DFT results

Formula & Symmetry & Functional & Result \\
\hline
Mg2Cu3Ge & R-3m & r2SCAN & E_form -0.2 eV/atom \\
Zn2Sn2AsBi2Sb & P1 & SevenNet-l3i5 (machine-learned potential) & bulk modulus B 38 GPa \\
CaHfP & P4/nmm & PET-MAD-S 1.6 (machine-learned potential) & E_form -1.0 eV/atom \\
SiGe & P-6m2 & PET-MAD-S 1.6 (machine-learned potential) & κ_l,avg (300 K) 83.09 W/m·K; lattice contribution to the thermal conductivity normal to the c axis at 300 K 91.56 W/m·K; c-axis κ_lat at 300 K 66.17 W/m·K; isotopically pure lattice thermal conductivity κ_pure at 300 K, averaged over x, y and z 97.30 W/m·K \\